Computed values

DFT-HSE06 predicts that carbon substituting for aluminum next to an oxygen interstitial in alpha-Al2O3 (space group R-3c, No. 167) (remark: C_Al–O_i(-7) is lower with its parts further apart; the host may rearrange around C_Al–O_i(-7); some electrons of C_Al–O_i(-7) may be the host's own; C_Al–O_i(-7) may not be converged) has a metastable (-6/-7) CTL above the VBM of 7.32 eV and a metastable (-6/-7) CTL below the CBM of 0.79 eV.